{"formula": "Ti4CuAg11", "sg": "No. 221", "xc": "MACE-MPA-0 (machine-learned potential)", "remark": "doubtful: the cell and its end members may not have kept one structure", "E_mix (ref. TiCu3 and TiAg3, both Fm-3m) [meV per atom]": 18.73}